Computed values

Formula, Symmetry, Theory, Net moment [μB/atom]
tetragonal FeRh₂Cd, No. 123, r2SCAN meta-GGA, 1.15